Computed values

Q: What does B3LYP-D4/C-PCM give for the first intermediate in the aqueous oxidation of the Si-As bond of Si(OH)3-AsH2 (a cluster model of arsenic-doped silicon) by H2O2 (3 further explicit waters, etchant at 1 mol/L, multistep oxidation; at this point: adduct)?
A: The interatomic distance r(Si-As) for the bond to the departing group is 2.418 angstrom.

Q: What does B3LYP-D4/C-PCM give for the intermediate in the aqueous oxidation of the Si-As bond of SiH2(OH)-AsH2 (a cluster model of arsenic-doped silicon) by H2O2 (3 further explicit waters, etchant at 1 mol/L, multistep oxidation; at this point: adduct)?
A: The interatomic distance r(Si-As) for the bond to the departing group is 2.501 angstrom.

Q: What does B3LYP-D4/C-PCM give for the second intermediate in the aqueous cleavage of the Si-As bond of SiH2(OH)-AsH2 (a cluster model of arsenic-doped silicon) by OH⁻ (3 further explicit waters, etchant at 1 mol/L, associative path; at this point: with the bond broken and a new group on the center)?
A: The interatomic distance r(Si-As) for the bond to the departing group is 4.035 angstrom.